First-principles data

With transition-state theory on r2SCAN+rVV10, we obtain for the reaction C4H10O3P* + H2O → BuPO3H2 + OH* at a full inhibitor layer of butylphosphonic acid (bound by BuPO3H2 + OH* → PC4H10O3* + H2O; 3.4 per nm²) on amorphous SiO2 with 4.1 OH per 100 Å² of surface (in-plane cell area 1.45 nm², pressure of the gas 10 Pa) (remark: this method missed its lab check on layers' densities and losses; one patch of a glass that a learned potential made; the loss may only thin the layer; the saddle covers only part of the step; the slab has a lower form; the top comes before the co-reactant splits) a log10 of the net rate per site in s⁻¹, ignoring competing reactions (150 °C) of -5.6, a log10 of the net rate per site in s⁻¹, ignoring competing reactions (250 °C) of -4.3, a log10 of the net rate per site in s⁻¹, ignoring competing reactions (350 °C) of -3.5 and a log10 of the net rate per site in s⁻¹, ignoring competing reactions (450 °C) of -2.8.